| compound | space group | case | functional | remark | result |
|---|---|---|---|---|---|
| monoclinic Ga2O3 | - | gallium vacancy adjacent to a calcium substitutional on gallium (V_Ga–Ca_Ga), charge -1, spin 1/2, on the Ga site with 4 O at a mean 1.84 Å and the Ga site with 6 O at a mean 2.00 Å, about C1 symmetry, nucleus: Ga with 6 O at 1.93 to 2.18 Å, 2.18 Å from the atom with the most spin | HSE | the isotropic part lacks core polarization | ⁶⁹Ga principal hyperfine coupling constant (smallest in magnitude) -8.23 MHz; intermediate-magnitude principal value of the ⁶⁹Ga hyperfine tensor -13.8 MHz; ⁶⁹Ga principal hyperfine coupling constant (largest in magnitude) -13.9 MHz |
| interstitial O near the interfaces of the HfO2/SiO2 stack on Si(110) | - | 1.1 Å into the amorphous SiO2 from interface 1, the upper (110) face of Si against SiO2, bonded to 2 Si at charge 0, bonded to 2 Si at charge -2, Fermi level at the VBM of Si, against O2 molecules | HSE | one site in one model; its rebonding leaves an atom further out short of a bond; not checked against measurements | formation energy (q = -1) 0.74 eV; formation energy (q = -2) 1.24 eV |
| HfO2 | Pca21 | nitrogen substitutional on oxygen adjacent to a carbon substitutional on oxygen (N_O–C_O), charge 0, spin 1/2, on the O site with 4 Hf at a mean 2.18 Å and the O site with 4 Hf at a mean 2.18 Å, about C1 symmetry, nucleus: Hf with 6 O at 2.02 to 2.22 Å and 1 N at 2.41 Å, 3.62 Å from the atom with the most spin | PBEsol on HSE06 geometries | the electron may be partly the host's own | net unpaired spin inside the atomic Voronoi polyhedron 0.027 electrons |
| TS for the homogeneous vapor-phase exchange of ligands that converts HfF4 and BBr3 into HfBrF3 and BBr2F | - | singlet path | ωB97X-D3(BJ) | - | abs(ν_imag) 159 cm-1; Hirshfeld charge of the first reactant fragment -0.14 e |